Compound & Space group & Case & Functional & Remark & Largest shift of a host atom [Å] \\
\hline
rhombohedral ZnSiN₂ & R3m, no. 160 & neutral vacancy on the N sublattice (next to 1 Si), calculated in a cell of 28 atoms & GGA-PBEsol & - & 0.276 \\
monoclinic Pt₂S₂SeTe & Pm, no. 6 & neutral Se interstitial, calculated in a cell of 24 atoms & PBE+D3(BJ) & - & 0.623 \\
monoclinic Sn₂Si₃GeN₈ & Pm, no. 6 & neutral Sn interstitial, calculated in a cell of 28 atoms & r²SCAN & doubtful: the result may have an error that comes from the set-up or the analysis & 2.499 \\
hexagonal TiMoS₄ & P6̄m2, no. 187 & neutral H interstitial defect, calculated in a cell of 24 atoms & r²SCAN+D3(BJ) & - & 0.128 \\
hexagonal AuCu & P6̄m2, no. 187 & neutral H interstitial defect, calculated in a cell of 36 atoms & GGA-PBE & - & 0.132 \\
Re2C & P63/mmc & neutral O interstitial, 24-atom cell & r²SCAN & - & 0.133 \\
orthorhombic Na₂CdSiO₄ & C222₁, no. 20 & neutral vacancy on the O sublattice (site 2 of 2), calculated in a cell of 32 atoms & r²SCAN & - & 0.478 \\
MoO3 & Pnna & neutral O interstitial, 32-atom cell & GGA-PBEsol & - & 0.658 \\
low cristobalite (SiO₂) & - & neutral H interstitial defect, calculated in a cell of 24 atoms & GGA-PBE & - & 0.040 \\
trigonal Hf₃SSe₅ & P3m1, no. 156 & neutral H interstitial defect, calculated in a cell of 36 atoms & r²SCAN+D3(BJ) & - & 0.112 \\
tetragonal Ti₅SiN₈ & I4̄, no. 82 & neutral Li interstitial defect, calculated in a cell of 28 atoms & r²SCAN & - & 0.303 \\
altaite (PbTe) & - & neutral F interstitial defect, calculated in a cell of 32 atoms & GGA-PBE & - & 0.255 \\
w-AlN & - & neutral O interstitial defect, calculated in a cell of 36 atoms & GGA-PBEsol & - & 0.531 \\
β-InSe & P63/mmc & neutral O interstitial, under -4.5% of biaxial strain in the (0001) plane, 32-atom cell & PBE+D3(BJ) & - & 0.861 \\
orthorhombic Hf₃ZrO₈ & Amm2, no. 38 & neutral vacancy on the O sublattice (site 1 of 6), calculated in a cell of 24 atoms & GGA-PBE & - & 0.088 \\
SnSiO4 & Cmmm & neutral Li interstitial, 24-atom cell & GGA-PBEsol & - & 0.207 \\
Cd2SnGeO6 & R3 & neutral Cu interstitial, 40-atom cell & GGA-PBE & - & 0.256 \\
monoclinic LuScSi₂O₇ & C2, no. 5 & neutral H interstitial defect, calculated in a cell of 33 atoms & GGA-PBEsol & - & 0.628 \\
LaFeSi & P4/nmm & neutral Fe interstitial, 24-atom cell & r²SCAN & - & 0.283 \\
cubic InGa₃As₄ & P4̄3m, no. 215 & neutral As interstitial, calculated in a cell of 32 atoms & r²SCAN & - & 1.268 \\
NbN & I41md & neutral H interstitial, 36-atom cell & GGA-PBE & - & 0.068 \\
wurtzite ZnO & P6₃mc, no. 186 & neutral Cu interstitial defect, calculated in a cell of 36 atoms & GGA-PBE & - & 1.100 \\
WMoSeTe3 & P3m1 & neutral Li interstitial, 24-atom cell & rev-vdW-DF2 & - & 0.096 \\
ZrTi3O8 & Cm & neutral H interstitial, 36-atom cell & GGA-PBEsol & - & 0.314 \\
orthorhombic Mg₂Hg & Pnma, no. 62 & neutral Hg interstitial, calculated in a cell of 24 atoms & GGA-PBEsol & - & 1.413 \\
tetragonal Hf₃TiO₈ & I4̄2m, no. 121 & neutral O interstitial, calculated in a cell of 24 atoms & GGA-PBEsol & - & 0.796 \\
grattarolaite (Fe3PO7) & R3m & neutral Cu interstitial, 33-atom cell & GGA-PBE & not the ground state & 0.206 \\
hexagonal TaWTe₄ & P6̄m2, no. 187 & neutral W interstitial, calculated in a cell of 24 atoms & rev-vdW-DF2 & - & 0.450 \\
WMoTe4 & P-6m2 & neutral W interstitial, 24-atom cell & rVV10 & - & 2.048 \\
CdInGaSe4 & I-4 & neutral H interstitial, 35-atom cell & GGA-PBE & - & 0.410 \\
trigonal TiSn₂S₄Se₂ & P3m1, no. 156 & neutral Ti interstitial, calculated in a cell of 36 atoms & r²SCAN+D3(BJ) & - & 0.173 \\
Si8CGe7 & P1 & neutral Si vacancy (site 4 of 4), 32-atom cell & r²SCAN & - & 0.492 \\